Computed values

| Crystal | Space group | Case | Theory | Remark | Result |
|---|---|---|---|---|---|
| Y3PS2 | P-3m1 | (11-20) surface, 7.8 Å film | PBEsol | - | surface energy 1.36 J/m2 |
| hexagonal CaZnPb | P6$_3$mc, #186 | - | r²SCAN+SOC | - | density of states within about 0.2 eV of the Fermi level 0.112 states/eV per atom |
| monoclinic GdCuS$_2$(110) | P2$_1$/c, #14 | 9.3 Å thick layer | PBEsol | - | surface energy 0.69 J/m2 |
| monoclinic CsCaMnCl$_6$ | C2, #5 | I at the Cl position (site 1 of 3), on 1 of 18 sublattice sites | PBEsol | - | net spin moment of the cell 12 μB; largest spin moment on one atom 3.614 μB |
| monoclinic CsNaMgO$_2$(001) | C2/c, #15 | 9.7 Å thick layer | PBEsol | - | computed band gap 1.62 eV |
| La2MnIr3P4 | P-4m2 | neutral Mn-on-P antisite (site 1 of 3), 30-atom cell, from the pure elements | r2SCAN | doubtful: the cells may be in different spin or electronic states, so their differences needn't come from the stated change | defect formation energy -0.50 eV |
| hexagonal WNi$_7$ | P$\bar{6}$m2, #187 | - | HISS | doubtful: the average over energy may be far from the value at the Fermi level itself, and can even change the other way | density of states within about 0.4 eV of the Fermi level 0.483 states/eV per atom |
| tetragonal CoNiCu | P4mm, #99 | - | MACE-MPA-0 (machine-learned potential) | - | elastic constant C44 120.0 GPa; Poisson's ratio (Hill average) 0.305; longitudinal speed of sound in a polycrystal 5.734 km/s; transverse speed of sound in a polycrystal 3.039 km/s; elastic Debye temperature 450.7 K |